Calculated properties

Pd<sub>4</sub>PtAg (space group Fddd) was studied in r²SCAN, where its total magnetic moment per atom equals 0.3 Bohr magnetons per atom.